Calculated properties

## alpha-cristobalite SiO2 (101) surface carrying 4.9 × 10¹⁴ single silanols/cm², band of the O-H stretch of hydrogen-bonded OH bonded to Si (one mode per cell) at the reacting site after the step Hf-O-H* + TiCl4 → Hf-O-TiCl3* + HCl (earlier: HfCl4 binds at O-H and loses Cl as HCl, then H2O replaces the grafted group's Cl with OH, releasing HCl (three times)), 1.6 nm² per periodic cell
rev-vdW-DF2 results
remark: the product may have lower forms
average bond length for the stretching mode: 0.986 angstrom